DFT results

CrSI (#59) | v2-sregTM | largest on-site spin moment: 2.927 Bohr magnetons
Ba4Zn3Al (#25), +0.75% shear deformation between [100] and [001] | PET-OMAD-S (machine-learned potential) | energy relative to the unstrained structure: 0.001 meV atom⁻¹ | σ_shear: 0.025 GPa